Calculated properties

Task: estimate the HSE06 result for a neutral S vacancy (site 4 of 4) in Mg4Pb4S7Se (C2/m) (32-atom cell).
Answer: computed largest energy gap near the Fermi level 0.837 eV and computed gap between the highest occupied and lowest unoccupied levels 0.837 eV

Task: estimate the HSE06 result for Sn on the As site (Sn_As) in francium gold arsenide FrAu2As (P2_1/m, #11) (1-in-8 replacement) (remark: doubtful: this method may have relaxed the cell to another structure than the given one).
Answer: computed largest energy gap near the Fermi level 0.936 eV

When undoped CdSiP2 (I-42d) is measured, the band gap is 2.25 eV.
Task: estimate the TASK result for Te on the P site (Te_P) in cadmium silicon diphosphide (I-42d, #122) (1-in-16 replacement).
Answer: computed largest energy gap near the Fermi level 1.840 eV and computed gap between the highest occupied and lowest unoccupied levels 0.000 eV

Q: What does HSEsol give for CrMg11Si12O36 (Imm2, #44)?
A: The computed largest energy gap near the Fermi level is 3.758 eV, the computed gap between the highest occupied and lowest unoccupied levels is 3.758 eV and the largest local magnetic moment (spin contribution) is 3.317 μ_B.